Simulation summary

With HSE06, we obtain for Rb₃CeU₂Se₆ in C2/m a calculated E_g^dir of 1.04 eV.